First-principles data

Task: estimate the r2SCAN molecular dynamics result for one impact of a neutral 50 eV Ar atom on α-cristobalite SiO2(101) with 4.9 F per nm² (incident along the normal, on a line that passes 0.67 Å from F 0.9 Å above the top and 1.21 Å from Si 0.6 Å below the top, slab at 0 K) (remark: one trajectory, not a mean).
Answer: greatest recoil energy of any of the slab's F atoms 10.38 eV